Simulation summary

We ran PBEsol on HSE06 geometries on the (W_Hf–F_O) defect complex in ordered Hf0.5Zr0.5O2 (Pc, #7) (polar orthorhombic phase, Hf and Zr in alternate (001) planes, charge -1, spin 1, on the O site with 2 Hf and 1 Zr at a mean 2.11 Å, about C1 symmetry, nucleus: Zr with 7 O at 2.07 to 2.34 Å and 1 W at 2.81 Å, 2.81 Å from the atom with the most spin) and found that its local spin population from Voronoi analysis is -0.041 electrons. We ran r2SCAN on HSE06 geometries on the (Si_Zn–Ag_Zn) defect complex in zinc monoxide (charge +2, spin 1/2, about C1 symmetry, nucleus: Ag with 3 O at 2.06 to 2.13 Å, part of the defect and with the most spin) and found that its local spin population from Voronoi analysis is 0.345 electrons. We ran DD-PBE0 on HSE06 geometries on Cr_Ti in rutile titanium(IV) oxide (P4_2/mnm, #136) (charge +1, spin 1/2, about C1 symmetry, nucleus: Ti with 6 O at 1.92 to 2.00 Å, 2.96 Å from the atom with the most spin) and found that its local spin population from Voronoi analysis is 0.006 electrons. We ran r2SCAN on HSE06 geometries on Au_Zr in monoclinic zirconium oxide (charge +2, spin 1/2, about C1 symmetry, nucleus: O with 3 Zr at 2.07 to 2.13 Å, 2.66 Å from the atom with the most spin) and found that its local spin population from Voronoi analysis is 0.089 electrons. When the (S_C–N_C) defect complex in carbon (Fd-3m, #227) (charge +2, spin 1/2, about C3v symmetry, nucleus: C with 4 C at 1.52 to 1.55 Å, 2.3 Å from the atom with the most spin, mean of 3 alike) is calculated with r2SCAN on HSE06 geometries, the local spin population from Voronoi analysis is 0.010 electrons. We ran r2SCAN on HSE06 geometries on a vanadium atom occupying a Si lattice site neighboring a Sc atom occupying a Si lattice site in 4H-carborundum (4H polytype, charge +1, spin 1/2, on the quasi-cubic site of Si and the quasi-cubic site of Si, about C1 symmetry, nucleus: Sc with 5 C at 2.08 to 2.94 Å, part of the defect, 2.17 Å from the atom with the most spin) and found that its local spin population from Voronoi analysis is 0.101 electrons. We ran PBEsol on HSE06 geometries on Ti on Hf's site next to interstitial H in HfO2 (Pca21) (charge -2, spin 1/2, about C1 symmetry, nucleus: Hf with 7 O at 2.05 to 2.29 Å, 3.39 Å from the atom with the most spin) (remark: the electron may be partly the host's own) and found that its local spin population from Voronoi analysis is 0.007 electrons. We ran PBEsol on HSE06 geometries on the (Si_Ga–O_P) defect complex in gallium monophosphide (charge -1, spin 1/2, about C1 symmetry, nucleus: Ga with 3 P at 2.42 to 2.57 Å and 1 Ga at 2.81 Å, 2.81 Å from the atom with the most spin) (remark: this charge is never the stable one) and found that its local spin population from Voronoi analysis is 0.129 electrons. We ran HSE06 on the (Si_Ga–O_As) defect complex in gallium monoarsenide (charge -1, spin 1/2, about Cs symmetry, nucleus: Ga with 4 As at 2.44 to 2.46 Å, 4.37 Å from the atom with the most spin, mean of 2 alike) (remark: this charge is never the stable one) and found that its local spin population from Voronoi analysis is 0.013 electrons, its net s-electron spin within the atom's projector augmented-wave sphere is 0.005 electrons, its atomic p spin population ρp (PAW sphere) is 0.004 electrons and its d-orbital spin population in the atom's PAW sphere is 0.002 electrons. When Ir_Ti in antiferrodistortive strontium titanium oxide (charge +1, spin 1, about C1 symmetry, nucleus: Ti with 6 O at 1.86 to 2.11 Å, 3.99 Å from the atom with the most spin, mean of 2 alike) is calculated with HSE06 (remark: some of the distortion may be the host's own), the local spin population from Voronoi analysis is -0.002 electrons, the atomic p spin population ρp (PAW sphere) is -0.001 electrons and the d-orbital spin population in the atom's PAW sphere is -0.002 electrons. We ran DD-PBE0 on HSE06 geometries on the (S_Ge–B_Ge) defect complex in germanium (at the measured lattice, charge 0, spin 1/2, about Cs symmetry, nucleus: Ge with 4 Ge at 2.45 Å, 6.12 Å from the atom with the most spin, mean of 2 alike) and found that its local spin population from Voronoi analysis is 0.021 electrons. When In_Sn in tetragonal rutile tin(IV) oxide (charge 0, spin 1/2, about Cs symmetry, nucleus: Sn with 6 O at 2.01 to 2.17 Å, 2.17 Å from the atom with the most spin) is calculated with r2SCAN on HSE06 geometries, the local spin population from Voronoi analysis is -0.007 electrons. When B on Si's site next to Y on Hf's site in HfSiO4 (I41/amd) (charge -1, spin 1/2, about Cs symmetry, nucleus: Hf with 8 O at 2.10 to 2.26 Å, 4.19 Å from the atom with the most spin) is calculated with PBEsol on HSE06 geometries, the local spin population from Voronoi analysis is 0.009 electrons. We ran r2SCAN on HSE06 geometries on the (Vac_O–Al_Si) defect complex in zircon (ZrSiO4) (charge 0, spin 1/2, about Cs symmetry, nucleus: O with 1 Al at 1.71 Å and 2 Zr at 2.12 to 2.14 Å, 1.71 Å from the atom with the most spin) and found that its local spin population from Voronoi analysis is 0.055 electrons. When the (Hf_La–F_O) defect complex in hexagonal lanthanum(III) oxide (P-3m1, #164) (charge -1, spin 1/2, on the O site with 6 La at a mean 2.73 Å, about C1 symmetry, nucleus: La with 6 O at 2.35 to 2.91 Å and 1 F at 2.76 Å, with the most spin) is calculated with PBEsol on HSE06 geometries (remark: the cell is far too small for this state), the local spin population from Voronoi analysis is 0.112 electrons. When Rh_Si in beta-trisilicon tetranitride (charge -2, spin 3/2, about Cs symmetry, nucleus: Rh with 4 N at 2.00 to 2.07 Å, part of the defect and with the most spin) is calculated with DD-PBE0 on HSE06 geometries, the local spin population from Voronoi analysis is 2.102 electrons. We ran PBEsol on HSE06 geometries on the (Co_i–In_Si) defect complex in elemental silicon (charge 0, spin 1, about C3v symmetry, nucleus: Co with 9 Si at 2.46 to 2.80 Å and 1 In at 2.57 Å, part of the defect and with the most spin) and found that its local spin population from Voronoi analysis is 1.286 electrons. When Zr on Al's site next to a vacancy of Al in wurtzite AlN (P63mc) (charge -1, spin 1/2, about C1 symmetry, nucleus: Al with 4 N at 1.87 to 1.90 Å, 1.87 Å from the atom with the most spin) is calculated with DD-PBE0 on HSE06 geometries, the local spin population from Voronoi analysis is 0.000 electrons.